DFT results

one added water molecule (whole or as two hydroxyls) in amorphous Ga-Zn oxide (Ga:Zn = 1:5), at a site beside a void where it rests at charge 0 as two hydroxyls, with O bonded to Zn at 1.95 Å, Zn at 1.96 Å, and O bonded to Zn at 2.02 Å, Ga at 2.05 Å, Zn at 2.06 Å, Fermi level at the conduction band minimum, against water vapour; HSE06 (remark: a learned potential made the glass; not checked against measurements, and a related check on crystals missed; without dispersion; one site in one model); formation energy (charge 0): -1.30 eV
Mo(PF3)3 adsorbed on Si-terminated Mo3Si(110); r²SCAN+rVV10//rev-vdW-DF2 (remark: the same calculation in rev-vdW-DF2 missed its lab check); formation energy (against Mo(s), HF(g), PH3(g) and H2(g)): -8.31 eV
V_O near the SiO2/4H-SiC(11-20) interface, 3.0 Å into the amorphous SiO2 from interface 2, at a site bonded to 2 Si, Fermi level at the VBM of 4H-SiC, against O2 molecules; HSE06 (remark: one site in one model; not checked against measurements); formation energy (charge +2): 5.39 eV; formation energy (charge +1): 6.11 eV; formation energy (charge 0): 5.64 eV
single water molecule incorporated molecularly or as two hydroxyl groups in amorphous indium gallium zinc oxide (In:Ga:Zn = 3:1:1), at a site beside a void where it rests at charge 0 as two hydroxyls, with O bonded to Zn at 2.05 Å, In at 2.10 Å, In at 2.53 Å, and O bonded to In at 2.19 Å, In at 2.22 Å, In at 2.33 Å, Fermi level at the conduction band minimum, against water vapour; HISS (remark: a learned potential made the glass; not checked against measurements, and a related check on crystals missed; without dispersion; one site in one model); formation energy (charge 0): -0.84 eV
adsorbed CFO on Ru(0001); optB88-vdW//rev-vdW-DF2 (remark: the same calculation in rev-vdW-DF2 missed its lab check; some starts fell apart, so it may be short-lived); formation energy (against H2O(g), CH4(g), HF(g) and H2(g)): 1.30 eV
adsorbed CH3C(CH)N on Co(0001); optB88-vdW//rev-vdW-DF2 (remark: the same calculation in rev-vdW-DF2 missed its lab check); formation energy (against CH4(g), NH3(g) and H2(g)): 2.75 eV
interstitial chlorine in amorphous indium gallium oxide (In:Ga = 3:1), site where it sits as a chloride ion in charge state -1, Cl bonded to two In atoms at 2.56 and 2.63 Å, E_F at the CBM, relative to ½Cl2; HSE06 (relaxed in HSE06) (remark: a learned potential made the glass; not checked against measurements; one site in one model); formation energy (charge -1): 0.10 eV
interstitial O2 in a-InGaZnO with In:Ga:Zn = 1:3:6, E_F = E_CBM, with respect to O2(g), site bordering a void, geometry at charge 0: spin-triplet O2, both O atoms without metal bonds; HISS (remark: a learned potential made the glass; not checked against measurements, and a related check on crystals missed; without dispersion; one site in one model); formation energy (charge 0): 0.31 eV; formation energy (charge -1): -0.38 eV; formation energy (charge -2): -1.42 eV
oxygen vacancy in amorphous InGaZnO4, site-averaged, E_F at the CBM, relative to ½O2; r2SCAN (remark: a learned potential made the glass; not checked against measurements; some of its traps are shallow in r2SCAN, and may ionise in a larger cell); formation energy (charge 0): 3.70 eV
Ti(N(CH3)2)2 adsorbed on Si-terminated C54-TiSi2(111); RPBE//rev-vdW-DF2 (remark: the same calculation in rev-vdW-DF2 missed its lab check); formation energy (against Ti(s), CH4(g), NH3(g) and H2(g)): 3.23 eV
interstitial H near the interface of Si2N2O on Si(001), 4.3 Å into the amorphous Si2N2O from interface 2, bonded to 1 N at charge +1, bonded to 2 Si at charge -1, Fermi level at the VBM of Si, against H2 molecules; HSE06 (remark: one site in one model; not checked against measurements); formation energy (charge +1): -0.30 eV
CCCHCHCC adsorbed on the Al/Ir termination of IrAl(110); optB88-vdW//rev-vdW-DF2 (remark: the same calculation in rev-vdW-DF2 missed its lab check); formation energy (against CH4(g) and H2(g)): 8.56 eV